{"formula": "a free-standing (101) film of 8 cation layers cut from polar orthorhombic (Pca21) Hf0.5Zr0.5O2", "case": "polar axis c, Hf and Zr in alternate planes, with 4 H2O taken up on each face and 1 × (H⁺ taken off on the positive face and H⁺ added on the negative face) per 37 Å² cell", "xc": "one-shot HSE06 on r²SCAN+rVV10 orbitals and geometries", "remark": "not checked against measurements", "surface energy γ (mean of both faces, relative to the crystal and free H2O at 0 K) [J/m2]": -0.28, "energy above the monoclinic bulk (space group P21/c), with H2O referenced to the free molecule at 0 K [meV per cation]": -14.9, "bulk energy difference ΔE, parent phase minus monoclinic (P21/c) phase [meV per cation]": 66.1, "ΔE per cell for H2O uptake by the bare film (ΔE < 0 is favorable) [eV]": -9.581}
{"formula": "M-phase (P21/c) HfO2 (111) film with 5 layers of metal ions and vacuum on both sides", "case": "with 1 H2O taken up on each face per 49 Å² cell", "xc": "LDA on r²SCAN+rVV10 geometries", "remark": "the same calculation in r2SCAN+rVV10 missed its lab check", "surface energy γ (mean of both faces, relative to the crystal and free H2O at 0 K) [J/m2]": 0.94, "adsorption energy per H2O relative to the bare film (negative if favorable) [eV]": -2.139}